[r²SCAN] copper at a Σ5 coincidence-site-lattice symmetric tilt boundary in fcc Ir, (210) plane and [001] tilt axis, occupying Ir lattice sites, 6.05 solutes per nm²: shortest Cu–Ir interatomic distance = 2.57 Å, copper solute charge by Bader partitioning = 0.37 e, expansion normal to the boundary relative to the clean boundary = -0.13 Å